Q: What does r²SCAN give for the (111) surface of NaB12 (Fm-3m)?
A: The γ_surf is 1.50 J m-2.